Simulation summary

According to r2SCAN + spin-orbit coupling, triclinic C₂H₄LiNaO₅ in #2 has a VB spin splitting of 0.00 meV, a VB spin-splitting coefficient α of 0.00 eV Å, a spin splitting of the conduction band of 0.00 meV and a conduction-band spin-splitting coefficient α of 0.00 eV Å. At the r2SCAN+rVV10 level, Sr2HgBi2 in Cmc21 shows a minimum mercury–bismuth bond distance d_min of 2.96 Å and a minimum strontium–bismuth bond distance d_min of 3.31 Å. At the r2SCAN level, tetragonal Sc₆CoRu in #139 shows a g(EF) of 0.62 per eV per atom. At the r2SCAN+rVV10 level, tetragonal MgCdSn₂As₄ in #82 shows a centre of gravity of the occupied As 4s states with respect to the top of the valence band of -10.54 eV, an electron occupation of the 4p subshell per arsenic atom of 4.1 and a centre of gravity of the occupied As 4p states with respect to the top of the valence band of -2.30 eV. At the r2SCAN level, AuCu3-type UTl₃ shows a total DOS at the Fermi energy calculated with SOC of 0.70 per eV per atom. At the r2SCAN level, cubic ScHO in #216 shows a mean atomic volume of 9.8 Å³/atom. According to r2SCAN+rVV10, orthorhombic Ba₂FeS₃ in #62 has a hole effective mass along the c axis of 7.0 m₀, a hole effective mass along [100] of 11 m₀ and a b-axis hole mass mh,b of 15 m₀. At the r2SCAN+rVV10 level, tetragonal Ba₂RhIrSi₂ in #115 shows an asymmetry parameter η of the Ba EFG tensor of 0.07, a Vzz(Rh) of 2.15 ×10²¹ V/m², an asymmetry parameter η of the Rh EFG tensor of 0.00 and a Vzz(Si) of 0.52 ×10²¹ V/m². According to r2SCAN, AgZn4Al in F-43m has an electron occupation of the 4d subshell per silver atom of 9.8, a barycentre of the filled part of the Ag 4d band referenced to the Fermi energy of -5.46 eV, an electron occupation of the 3d subshell per zinc atom of 10, a barycentre of the filled part of the Zn 3d band referenced to the Fermi energy of -8.35 eV, an electron occupation of the 3p subshell per aluminum atom of 3.2 and a barycentre of the filled part of the Al 3p band referenced to the Fermi energy of -4.11 eV. According to HSE06, cryolite-type trisodium hexafluoromanganate has a calculated band gap of 3.60 eV. According to r2SCAN, CoSbS2 in R-3m has an average Bader volume per Co atom of 9.1 Å3, an average Bader volume per Sb atom of 27.4 Å3 and an average Bader volume per S atom of 19.7 Å3. According to r2SCAN, tetragonal WRh₈ in #139 has an electron occupation of the 5d subshell per tungsten atom of 4.7, a barycentre of the filled part of the W 5d band referenced to the Fermi energy of -3.52 eV, an electron occupation of the 4d subshell per rhodium atom of 8.2 and a barycentre of the filled part of the Rh 4d band referenced to the Fermi energy of -3.02 eV. According to r2SCAN+rVV10, orthorhombic ZrHI₃ in #46 has a size of the H NMR quadrupolar coupling CQ of 0.069 MHz and a highest pure quadrupole resonance frequency of hydrogen of 0.054 MHz. According to r2SCAN+U, triclinic vanadium trioxide (V₂O₃) in #1 has a shear modulus G of 72.5 GPa, an elastic modulus (E) of 190 GPa, a Poisson's ratio ν of 0.31, a theoretical density of 4.80 g/cc, a bulk modulus (K) of 151 GPa and an elastic anisotropy index Aᵁ of 0.71. Experimentally, V2O3 (R-3c) has a density of 4.87 g/cm³ (293 K). Experimentally, V2O3 (α-Al2O3 type (trigonal), R-3c) has a shear modulus of 80.18 GPa (single crystal, 273 K, Hill average, ultrasonic pulse), a Poisson's ratio of 0.294 (single crystal, 298 K, Hill average, ultrasonic pulse) and a bulk modulus of 167.82 GPa (single crystal, 298 K, isothermal, Hill average, ultrasonic pulse). According to r2SCAN+rVV10, orthorhombic Ba₃As₄P in #62 has a minimum arsenic–phosphorus bond distance d_min of 2.25 Å, a nearest-neighbour As–As distance of 2.45 Å and a minimum barium–arsenic bond distance d_min of 3.17 Å. According to r2SCAN, monoclinic In₃Ga₂Sn₂ in #12 has a width of the photon-energy range with hyperbolic dispersion of 0.00 eV and an average interband ε₂ between 800 and 2500 nm of 81.